Calculated properties

crystal	space group	theory	real relative permittivity (n² − k²) at 633 nm	imaginary part of the dielectric constant at a wavelength of 633 nm
cubic MgHfIrCu intermetallic	F-43m	DFT-r2SCAN	-0.12	9.6
Mg8Ag2Ga	Immm	DFT-r2SCAN	-22	32
tetragonal ruthenium selenide RuSe	P4/nmm	r2SCAN+rVV10	14	17
monoclinic Y6C2NSe3	C2/m	DFT-r2SCAN	9.4	4.6
tetragonal Cu2AuAl intermetallic	P4/mmm	DFT-r2SCAN	-6.2	8.2
cubic Laves phase ScFe2	-	DFT-r2SCAN	-3.7	28
orthorhombic YTe2S	Cmcm	r2SCAN+rVV10	-4.9	2.7
tetragonal Ca2IrPt3Ga4 intermetallic	P-4m2	DFT-r2SCAN	-5.3	20